compound  space group  system  theory  computed band gap [eV]
Ba₂SrO₃  P3̄m1  1 GPa  GW (G₀W₀@PBE)  3.76
CsCaHfNbO6  F-43m  -  GW (G₀W₀@PBE)  3.80